Simulation summary

Sc3Pd2 [P4/mmm, no. 123], (110) surface, 9.2-Å-thick slab / DFT (r2SCAN) / surface energy per unit area 1.19 J/m^2
AgAsO3 [C2/m, no. 12], (110) surface, 4.1-Å-thick slab / HISS / electron affinity (EA) 3.80 eV
Sn5Si7 [Pmm2, no. 25], neutral Si vacancy defect (VSi) (site 3 of 7), 24-atom simulation cell / hybrid DFT (HSE06) (remark: doubtful: the moment doesn't fit the electron count, so bands are partly filled on this k-mesh) / total spin magnetic moment of the cell 0.750 μB / largest local magnetic moment (spin contribution) 0.060 μB
YMnCrSi2 [I-4m2, no. 119], Lu-on-Y substitution (LuY), site fraction 1/5 / HSE03 / N(E) within ~0.4 eV of E_F 0.307 states/eV per atom / electron spin polarization in an energy window around E_F 23.50 % / total spin magnetic moment of the cell 1.283 μB / largest local magnetic moment (spin contribution) 4.007 μB
Zr3SiN [Cmcm, no. 63], (100) surface, 3.4-Å-thick slab / hybrid DFT (HSE06) / theoretical E_g 0.00 eV
VCoPtPd [I-4m2, no. 119], (100) surface, 3.7-Å-thick slab / DFT (PBEsol) (remark: doubtful) / average nearest-neighbor distance ⟨d_NN⟩ 2.455 angstrom / z_max − z_min of the slab's atomic positions 2.585 angstrom / shortest interatomic contact 2.391 angstrom
Ba2AgZn4Al3 [P-4m2, no. 115], Li-on-Ag substitution (LiAg), site fraction 1/4 / hybrid DFT (HSE06) / substitution energy -0.02 eV
LaSb [P4/mmm, no. 123], (110) surface, 17.5-Å-thick slab / DFT (PBEsol) (remark: doubtful) / N(E) within ~0.2 eV of E_F 0.478 states/eV per atom
CdSn2I6 [C2/m, no. 12], nanosheet, N = 2 layers / HSE12s / theoretical minimum vertical band gap 2.733 eV
SnS2 [I-42d, no. 122], Sb-on-Sn substitution (SbSn), site fraction 1/10 / DFT (PBEsol) / substitution energy 1.55 eV
Ti2Ag [I4/mmm, no. 139], (101) surface, 11.3-Å-thick slab / EAM (force field) / surface energy per unit area 1.36 J/m^2
TaNbNi [Fmmm, no. 69], (110) surface, 6.3-Å-thick slab / DFT (r2SCAN) / N(E) within ~0.2 eV of E_F 1.077 states/eV per atom